Ru in P6₃/mmc, Mo-F complex (substitutional Mo and off-center substitutional F on two Ru sites), 96-site supercell, 3.54 Å apart, on lattice sites 4.27 Å apart, sharing 3 host neighbours, F beside 3 Ru by r2SCAN meta-GGA -> d_min(F-Ru) 2.14 Å, off-centre shift of fluorine relative to its lattice site 0.75 Å